Calculated properties

At the optB88-vdW//rev-vdW-DF2 level, Ru(CO)/Ru(10-11) (remark: the same calculation in rev-vdW-DF2 missed its lab check) shows a formation energy taking Ru(s), CH4(g), H2O(g) and H2(g) as the reference states of 1.41 eV.

According to r2SCAN, a-InGaZnO4 + 1 H2O (incorporated molecularly or as 2 OH) (mean over sites beside voids, Fermi level at the conduction band minimum, against water vapour) (remark: a learned potential made the glass; not checked against measurements, and a related check on crystals missed; without dispersion) has a formation energy (charge 0, as two hydroxyls) of -1.14 eV and a formation energy (charge 0, as a whole molecule) of -0.81 eV.

At the RPBE//rev-vdW-DF2 level, H adatom on Mo(110) precovered with 2.7 N(CH3)2 per nm² (surface cell area 1.12 nm²) (remark: the same calculation in rev-vdW-DF2 missed its lab check on clean surfaces) shows a formation energy referenced to gas-phase H2 of -0.63 eV and a ΔΔE_ads vs. clean surface (positive = weaker binding) of -0.05 eV.